Simulation summary

formula; space group; case; method; remark; result
Sc6SiAs2Se3; C2/m; neutral Se vacancy (site 1 of 2), 36-atom cell; BEEF-vdW; -; mean density of states in a window of roughly ±0.4 eV centred on E_F 0.392 states/eV per atom
Hf4Ag3PdCu4; I4mm; -; optB86b-vdW; -; mean density of states in a window of roughly ±0.4 eV centred on E_F 0.459 states/eV per atom
SnAu2SbBi2; Cm; -; vdW-DF3-opt2; -; mean density of states in a window of roughly ±0.4 eV centred on E_F 0.364 states/eV per atom
Hf2Zr2N3; P-1; S substituting for N (next to 2 Hf and 4 Zr), 1 in 12; DFT-HSE06; -; mean density of states in a window of roughly ±0.4 eV centred on E_F 0.325 states/eV per atom
InGd; R-3m; -; DFT-PBEsol; doubtful; mean density of states in a window of roughly ±0.4 eV centred on E_F 1.739 states/eV per atom
ordered PdNiSn0.5Ge0.5; P-1; -; DFT-PBEsol; -; "mean density of states in a window of roughly ±0.4 eV centred on E_F 0.282 states/eV per atom; VRH shear modulus G 31.75 GPa; Hill Young's modulus E_H 89.43 GPa; largest normal-mode wavenumber at the simulation cell's Brillouin-zone center 281.1 cm-1; mixing enthalpy with respect to P21/m PdNiSn and P21/m PdNiGe 41.14 meV per atom; Poisson's ratio (Hill) 0.408"
Zn2Mg2BaGe2; R-3m; -; DFT-PBEsol; -; mean density of states in a window of roughly ±0.4 eV centred on E_F 0.259 states/eV per atom
PdFe3Ti4; P4/mmm; Mn_Fe (site 1 of 3), on 1 of 12 sublattice sites; DFT-r2SCAN; doubtful; "mean density of states in a window of roughly ±0.4 eV centred on E_F 0.756 states/eV per atom; spin polarisation near the Fermi level -12.14 %; net magnetic moment of the simulation cell (spin only) 7.412 μB; maximum atom-resolved spin moment 3.002 μB"
titanium disilicide; C2/c; Mo_Si (12-fold site), on 1 of 20 sublattice sites; DFT-HSE06; -; mean density of states in a window of roughly ±0.4 eV centred on E_F 0.262 states/eV per atom
SnGa2Ca; Pnma; Mg_Sn, on 1 of 8 sublattice sites; HISS; -; mean density of states in a window of roughly ±0.4 eV centred on E_F 0.190 states/eV per atom
Co3Fe5; R-3m; Zn_Fe (next to 5 Co and 3 Fe), on 1 of 20 sublattice sites; r²SCAN+rVV10; -; "mean density of states in a window of roughly ±0.4 eV centred on E_F 0.382 states/eV per atom; spin polarisation near the Fermi level -26.23 %; net magnetic moment of the simulation cell (spin only) 73.32 μB; maximum atom-resolved spin moment 3.000 μB"
Sn3Pt12Sc; P4/mmm; neutral V_Pt (site 1 of 5), 32 atoms/cell; HISS; -; mean density of states in a window of roughly ±0.4 eV centred on E_F 0.330 states/eV per atom
In2ZnPdIr2TiHf2; Amm2; -; DFT-PBEsol; -; "mean density of states in a window of roughly ±0.4 eV centred on E_F 0.515 states/eV per atom; mixing enthalpy with respect to Amm2 Ti3Ir2PdZnIn2 and Amm2 Hf3Ir2PdZnIn2 7.590 meV per atom"
BiHf4AsP2; P-6m2; -; DFT-HSE06; -; mean density of states in a window of roughly ±0.4 eV centred on E_F 0.205 states/eV per atom
Ti4LaCa3O12; Pm; F_O (site 4 of 8), on 1 of 24 sublattice sites; DFT-r2SCAN; -; mean density of states in a window of roughly ±0.4 eV centred on E_F 0.282 states/eV per atom
PtMn3Nb2; R-3m; Zn_Pt, on 1 of 4 sublattice sites; DFT-PBEsol; -; mean density of states in a window of roughly ±0.4 eV centred on E_F 1.139 states/eV per atom
BaAg2Bi2; P-1; Pb substituting for Ag (6-fold site), 1 in 12; DFT (LDA); -; mean density of states in a window of roughly ±0.4 eV centred on E_F 0.342 states/eV per atom
CuAg2Au5; C2/m; neutral Cu_i, 32 atoms/cell; r²SCAN+SOC; -; mean density of states in a window of roughly ±0.4 eV centred on E_F 0.288 states/eV per atom
Al3AuNi4; P4/mmm; neutral V_Ni, 32 atoms/cell; DFT-r2SCAN; -; mean density of states in a window of roughly ±0.4 eV centred on E_F 0.454 states/eV per atom
AlAg5; Pmmn; Ge_Al, on 1 of 4 sublattice sites; r²SCAN+SOC; -; mean density of states in a window of roughly ±0.4 eV centred on E_F 0.281 states/eV per atom
ZrYAs; P4/nmm; Bi_As, on 1 of 8 sublattice sites; SG4; -; mean density of states in a window of roughly ±0.4 eV centred on E_F 0.798 states/eV per atom
TaHfS2Se2; P3m1; Cl_S (next to 3 Hf), on 1 of 8 sublattice sites; r²SCAN-L; -; mean density of states in a window of roughly ±0.4 eV centred on E_F 0.426 states/eV per atom
Al6Ru; Cmcm; Co_Ru, on 1 of 4 sublattice sites; optB88-vdW; -; mean density of states in a window of roughly ±0.4 eV centred on E_F 0.313 states/eV per atom
Rh6LaGe3As; P-6m2; -; r²SCAN+SOC; -; mean density of states in a window of roughly ±0.4 eV centred on E_F 0.381 states/eV per atom